Computed values

- Pca2_1 HfO₂ (111) slab in vacuum (4 cation layers), 4 adsorbed H₂O per face in a 45 Å² cell, negative face given 1 H⁺ taken from the positive face, polar direction c: r2SCAN+rVV10 (remark: not checked against measurements) average cation–OH bond length for 3-fold coordinated OH on the positive polar surface 2.25 angstrom, ⟨q_Bader⟩ for OH coordinated by 3 cations on the positive polar face -0.68 e, mean atoms-in-molecules (AIM) charge of H₂O linked to 1 cation on the positively poled face 0.02 e